[r²SCAN+rVV10 with HSE06 band edges] CdSiAs₂ (110)/ZnCN₂ (100) heterointerface: hole barrier from CdSiAs₂ into ZnCN₂ = 2.00 eV, electron barrier from ZnCN₂ into CdSiAs₂ = -1.46 eV